Computed values

amorphous HfO2 with 6.7 OH per nm², HfCl4 adsorbed on a full inhibitor layer of dichlorodimethylsilane (bound by SiMe2Cl2 + H* → SiC2H6Cl* + HCl; 3.3 per nm²), 1.19 nm² cell / transition-state theory on HSE06-D3(BJ)//r2SCAN+rVV10 (remark: not checked against measurements; one patch of a glass that a learned potential made; with estimated vibrations) / molecular desorption activation energy from the local Arrhenius slope at 250 °C: 0.86 eV / log10 of the molecular desorption rate constant in s⁻¹ at 150 °C: 8.0 / log10 of the molecular desorption rate constant in s⁻¹ at 250 °C: 9.9 / log10 of the molecular desorption rate constant in s⁻¹ at 350 °C: 11.2